DFT results

r²SCAN+D3 gives post-perovskite CaIrO3 a spin magnetic moment μ_S on the iridium atom of 0.41 μB.
SCAN predicts that BaIrO3 [Pm-3m] has a spin magnetic moment μ_S on the iridium atom of 0.29 μB.
HSEsol gives B2 IrLu a spin magnetic moment μ_S on the iridium atom of 0.00 μB.
BEEF-vdW gives CsCl-type IrZr a spin magnetic moment μ_S on the iridium atom of 0.00 μB.